[r²SCAN-D4/SMD//B3LYP-D4 with 12 explicit outer waters] the aqueous equilibrium [NbO(OH)3(H2O)2] + C2H4O2 ⇌ [NbO(C2H3O2)(OH)2(H2O)2] + H2O, ligand, in any protonation state: acetate (remark: not checked against measurements, and ωB97M-V/SMD's mean absolute error on binding constants is 2.5 log units): decadic logarithm of Keq at 25 °C = 2.5